Calculated properties

Compound  Method  Remark  Result
hydrogen-occupied oxygen vacancy (one H) in a-In-Ga-Zn-O, metal atomic ratio In:Ga:Zn = 3:2:1  r²SCAN  a learned potential made the glass; not checked against measurements; in r2SCAN it would probably ionise first at some sites  site-to-site spread (SD) of the lowest single-jump barrier, metal-site H to OH, q = +1 0.28 eV
one F atom replacing one O atom in amorphous In-Ga-Zn oxide (In:Ga:Zn atomic ratio 2:1:1)  HSE06  a learned potential made the glass; not checked against measurements; a lower hop is often missed; one hop doesn't show how mobile it is  site-to-site standard deviation of the lowest single-hop migration barrier of F in charge state +1 0.62 eV
an O vacancy in amorphous In-Nb oxide (In:Nb = 5:1)  DD-PBE0  a learned potential made the glass; not checked against measurements  standard deviation over sites of the lowest single-hop vacancy migration barrier, charge +2 0.28 eV
interstitial H in amorphous In-La oxide (In:La = 5:1)  HISS  a learned potential made the glass; not checked against measurements; a larger cell would probably lower r2SCAN's barrier at some sites  site-to-site spread (SD) of the lowest single-jump barrier, metal-site H to OH, q = -1 0.48 eV
interstitial O in amorphous Ga-Zn oxide (Ga:Zn = 1:2)  HSE06  a learned potential made the glass; not checked against measurements; it may sooner change its charge at most sites; a lower hop is often missed  standard deviation over sites of the lowest single-hop barrier (charge 0, the O-O bond passes to another pair of O) 0.35 eV